Calculated properties

When Li<sub>4</sub>V<sub>2</sub>(HPO<sub>4</sub>)<sub>3</sub>(PO<sub>4</sub>) (space group P1) is calculated with HSE06 hybrid DFT, the calculated direct band gap is 0.41 eV.

When Ta<sub>5</sub>GaSn<sub>2</sub> (space group I4/mcm) is calculated with r2SCAN meta-GGA, the calculated E<sub>gap</sub> with SO coupling is 0.00 eV.

We ran r2SCAN meta-GGA on ScAuGa<sub>5</sub> (space group P4/mmm) and found that its heat of formation is -0.30 eV atom⁻¹.

We ran r2SCAN meta-GGA on Ti<sub>4</sub>Rh<sub>3</sub>Pd<sub>2</sub> (space group C2/m) and found that its atomic volume is 15.0 Å^3/atom.

When CaCo2F6 (space group P-31m) is calculated with r2SCAN+U, the electron density-of-states effective mass is 22 mₑ, the N<sub>C</sub> (300 K) is 2.5e+21 cm⁻³, the energy separation to the next conduction band of the same spin is 0.00 eV, the ΔE from CBM to opposite-spin CBM is 0.55 eV, the hole effective mass is 16 mₑ and the valence band DOS mass is 13 mₑ.

When K<sub>2</sub>Ge<sub>3</sub>Cl<sub>8</sub> (space group C2/m) is calculated with r2SCAN+rVV10, the principal EFG component V<sub>zz</sub> at the K site is -1.27 ×10²¹ V/m², the electric field gradient asymmetry η at the potassium nucleus is 0.31, the modulus of the potassium nuclear quadrupole coupling e²Qq/h is 1.86 MHz and the highest-frequency K NQR line is 0.943 MHz.

When Rb<sub>2</sub>CrBr<sub>4</sub>Cl<sub>2</sub> (space group Cmme) is calculated with r2SCAN+U+rVV10, the magnetic moment is 0.00 Bohr magnetons per atom.

We ran HSE06 hybrid DFT on Li<sub>2</sub>MnF<sub>6</sub> (space group P-3m1) and found that its calculated direct band gap is 5.13 eV.

We ran r2SCAN meta-GGA on Zr<sub>4</sub>CuAl (space group P4/mcc) and found that its nearest-neighbour Al–Al distance is 2.59 angstrom, its nearest-neighbour Cu–Cu distance is 2.59 angstrom and its d<sub>NN</sub>(Zr–Cu) is 2.85 angstrom.

We ran r2SCAN meta-GGA on Cs<sub>4</sub>NaU<sub>3</sub>O<sub>12</sub> (space group Im-3m) and found that its ε<sub>2</sub>^inter(3 eV) is 2.8 and its ε<sub>2</sub>^inter(5 eV) is 2.7.

We ran r2SCAN+rVV10 on MgSnSb2 (space group I-42d) and found that its valence-band hole effective mass within the ab plane is 0.42 mₑ and its hole effective mass along c is 0.34 mₑ.

We ran r2SCAN meta-GGA on Nb<sub>8</sub>Fe<sub>2</sub>PdSb<sub>4</sub> (space group I-42m) and found that its g(E<sub>F</sub>) is 0.39 per eV per atom.

When the Mössbauer signal from 119Sn nuclei in LuCuSn (space group P6<sub>3</sub>mc) is calculated with r2SCAN meta-GGA, the isomeric shift of Sn referred to CaSnO<sub>3</sub> or SnO<sub>2</sub> is 1.60 mm/s, the quadrupolar splitting for Sn is -0.54 mm/s, the principal EFG component V<sub>zz</sub> at the Sn site is 6.54 ×10²¹ V/m² and the electric field gradient asymmetry η at the tin nucleus is 0.00.

We ran r2SCAN meta-GGA on Mg<sub>3</sub>PN (space group R-3c) and found that its valence-band hole effective mass within the ab plane is 0.90 mₑ and its hole effective mass along c is 0.25 mₑ.

When CuPtS<sub>4</sub> (space group C2/c) is calculated with r2SCAN+rVV10, the bulk modulus divided by modulus of rigidity is 1.59, the longitudinal elastic wave velocity (v<sub>l</sub>) is 3.34 km/s, the v<sub>t</sub> is 1.95 km/s, the Debye-averaged speed of sound is 2.16 km/s, the θ<sub>D</sub> is 231 K and the lower limit of lattice thermal conductivity is 0.52 W/mK.

When Mg<sub>3</sub>Al<sub>14</sub>O<sub>24</sub> (space group Cm) is calculated with r2SCAN meta-GGA, the C46 is -31.0 GPa.